Q: What does r²SCAN+rVV10 give for initially clean GaN(10-10) after adsorption of 6.1 Cl atoms per nm² (0.99 nm² slab cell) (remark: a rebuilt layer, which a real surface needn't reach; from a provisional projection)?
A: The ⟨ICOHP⟩ of intact Ga–N back bonds, before modification, surface Ga sites taking up 1 added Cl is -6.31 eV and the ICOHP_avg,after of retained Ga–N back bonds for surface Ga coordinated by 1 added Cl is -5.88 eV.